Computed values

DFT (LDA) run on ordered BaS0.2Se0.8 (Immm, orthorhombic), +2.4% [010] uniaxial strain finished: volume = 34.0 A^3/atom